Calculated properties

Within HSE06, the (001) surface of Sc2Ta3C4 in C2/m (13.7 Å film) is found to have a work function of 2.60 eV.